Within HSE06+D3(BJ)-ATM, Ta4AsP3 [C2] (remark: doubtful: it includes the strain energy of another functional's geometry) is found to have a TaAs–TaP mixing energy (I41md endmembers as reference) of 12.14 meV atom⁻¹.